Calculated properties

When P21/c Hf0.5Zr0.5O2 co-doped with 3.12% La on the cation sublattice and 1.56% F on the anion sublattice (stress-free, one quasi-random Zr16Hf15LaO63F cell) is calculated with HSE06 on r2SCAN+rVV10 geometries (remark: not checked against measurements), the energy relative to the polar orthorhombic Pca2_1 phase is -57.3 meV per formula unit.

When interstitial P in zinc-blende InP in F-43m (net spin 0 μB at charge +1 and 1 μB at charge 0) is calculated with DFT (r2SCAN) (remark: a lower electronic state was found; one vibration describes it poorly; from an extrapolated curve; such barriers missed their lab check, and real ones can be far lower), the classical barrier to electron trapping by the defect in charge state +1, from configuration-coordinate curves is 0.30 eV, the Marcus activation energy for electron capture by the defect in charge state +1 is 0.09 eV and the non-radiative hole-capture barrier by Marcus theory, starting from charge state 0 is 0.00 eV.

We ran DD-PBE0 on HSE06 geometries on the Zr_Al–Zr_Al pair in α-aluminum(III) oxide in R-3c (charge -1, spin 1/2, about Ci symmetry, nucleus: Zr with 6 O at 2.07 to 2.23 Å, part of the defect and with the most spin, mean of 2 alike) (remark: hardly checked against measurements for such a metal; the orbital term is left out, and may be large; the isotropic part lacks core polarization) and found that its ⁹¹Zr anisotropic hyperfine coupling constant b (A∥ = a + 2b) is 10.8 MHz.

When the Ba_Hf–F_O pair in m-hafnium(IV) oxide (charge 0, spin 1/2, on the O site with 3 Hf at a mean 2.08 Å, about C1 symmetry, nucleus: O with 3 Hf at 2.05 to 2.11 Å, 2.66 Å from the atom with the most spin) is calculated with hybrid DFT (HSE06) (remark: this charge is never the stable one), the integrated p spin density inside the atomic PAW sphere is 0.019 electrons.

We ran harmonic transition-state theory on rev-vdW-DF2 on the elementary step MoOCl3* → MoCl3* + O* on C2H5-covered Mo(110) with 3.6 preadsorbed C2H5 per nm² (1.12 nm² cell) (remark: this method missed its lab check on clean surfaces' barriers; the layer rearranges into a higher form than its reference, and a lower one may exist; only an estimate, as no saddle converged; may be too fast, as any rise to the separated fragments isn't counted) and found that its log10 of the unblocked reaction probability per gas-surface encounter at 300 °C (no blocking by the layer) is 0.0.

We ran HSE06 ΔSCF on r2SCAN+rVV10 geometries on a Cl atom (bonded to Hf; Cl-Hf 2.31 Å; one of 2 alike) of intact adsorbed HfCl4 on clean diamond C(100)(2×1), symmetric-dimer reconstruction (coverage 0.99 per nm²) (remark: its lab check passed, but had no case like this; a lower magnetic state wasn't used) and found that its Cl 2p3/2 BE (vs. E_vac of the adsorbate-free surface, one-point calibration to experiment) is 204.69 eV.

We ran rev-vdW-DF2 on the band of the O-H stretch of weakly hydrogen-bonded OH bonded to Si (one mode per cell) at the reacting site before the step O-SiMe3* + InMe3 → O-InMe2* + SiMe4 (earlier: SiMe3(NMe2) binds at O-H and loses NMe2 as HNMe2) on (101) surface of α-cristobalite SiO2 with 4.9 Q³ silanols/nm² (1.6 nm² cell) (remark: not checked against measurements) and found that its infrared intensity per cell for polarization perpendicular to the surface is 1.2 km/mol.

We ran PBEsol on HSE06 geometries on the point defect Pd_Al in w-aluminium nitride (charge -2, spin 1/2, about Cs symmetry, nucleus: Pd with 4 N at 2.15 to 2.31 Å, part of the defect and with the most spin) and found that its Voronoi atomic spin population ρ is 0.590 electrons.

When vacancy-mediated Os diffusion in titanium trialuminide in I4/mmm (starting from Os on Al's site and a vacancy of Al, whose lowest pair has Os moved to Ti's site) is calculated with PBEsol on r2SCAN geometries (remark: not checked against measurements; the host rearranges differently round the pair and the lone vacancy), the solute–vacancy binding enthalpy at 0 K (positive when the pair is bound) is 0.60 eV.

When the O atom (of those within 4 Å) whose 1s level changes most at an O vacancy (charge +2) in amorphous In-Ga-Zn-O (In:Ga:Zn = 1:3:6) is calculated with LAK with a full core hole on r2SCAN geometries (remark: such values missed their lab check; a learned potential made the glass; some sites aren't minima in HSE06; most sites include a lasting rearrangement of the glass), the O K-edge absorption centroid shift relative to the same atom without the defect, averaged over the 3 sites coordinated by 1 Ga and 2 Zn is 0.06 eV, the O K-edge absorption centroid shift relative to the same atom without the defect, averaged over the 6 sites coordinated by 1 Ga and 3 Zn is -0.23 eV, the centroid shift of the O K-edge X-ray absorption, same atom with versus without the defect, mean over 4 sites bonded to 1 In, 1 Ga and 1 Zn is -0.06 eV, the centroid shift of the O K-edge X-ray absorption, same atom with versus without the defect, mean over 7 sites bonded to 1 In, 1 Ga and 2 Zn is -0.07 eV, the O K-edge absorption centroid shift relative to the same atom without the defect, averaged over the 3 sites coordinated by 1 In and 3 Zn is 0.08 eV and the ΔE_centroid(O K-edge), defect minus pristine at the same atom, mean of 3 sites bonded to 4 Zn is -0.15 eV.

We ran DFT (r2SCAN) on N on O's site next to Si on Hf's site in HfZrO4 in Pc (polar orthorhombic phase, Hf and Zr in alternate (001) planes, charge +3, at a 3-fold site of O, C1 symmetry, atom: the defect's N, with 2 O and 1 Si as neighbours) and found that its on-site IFC along the stiffest principal axis (rest of the lattice fixed) is 33.5 eV/Å², its on-site force constant along the intermediate principal axis (all other atoms fixed) is 18.5 eV/Å² and its smallest eigenvalue of the on-site force-constant matrix with all other atoms held fixed is 16.3 eV/Å².

We ran r2SCAN on HSE06 geometries on the Al_Zr–Y_Zr pair in baddeleyite (zirconium(IV) oxide) (charge -1, spin 1/2, about C1 symmetry, nucleus: O with 1 Al at 1.89 Å, 1 Zr at 2.17 Å and 1 Y at 2.57 Å, with the most spin) (remark: this charge is never the stable one; in a test radical the isotropic part was over 25% off the all-electron value) and found that its isotropic ¹⁷O hyperfine constant A_iso is -84.4 MHz and its A_dip(¹⁷O) (A∥ = A_iso + 2A_dip) is -83.9 MHz.